| formula | case | functional | remark | initial-state Zn 1s core-level shift (CLS) from the mean Zn binding energy in the defect-free film [eV] | initial-state zinc 1s core-electron binding energy minus that of the same atom without the defect [eV] |
|---|---|---|---|---|---|
| amorphous gallium-zinc oxide (2:1 Ga:Zn) | Zn atom (bonded to 4 O; 3.31 Å from the defect) at interstitial H (charge -1; as a hydroxyl; nearest metals Ga at 2.4 Å, Zn at 2.5 Å, Ga at 2.7 Å, Zn at 2.8 Å and Ga at 2.9 Å) | r2SCAN meta-GGA | not checked against measurements; a learned potential made the glass; metals trap two of the electrons; includes a lasting rearrangement of the glass; without the cell's charged background, about 0.2 eV higher per unit of positive charge; with the core hole its sign may differ | 0.16 | 0.20 |
| amorphous gallium-zinc oxide (1:5 Ga:Zn) | Zn atom (bonded to 4 O; 3.09 Å from the defect) at an O vacancy holding one H (charge +1; as H on metal; the missing O was bonded to 1 Ga and 3 Zn; nearest metals Zn at 1.9 Å, Ga at 2.0 Å, Zn at 2.0 Å, Zn at 2.4 Å and Zn at 3.1 Å) | r2SCAN meta-GGA | not checked against measurements; a learned potential made the glass; without the cell's charged background, about 0.2 eV higher per unit of positive charge; with the core hole its sign may differ | 0.05 | -0.09 |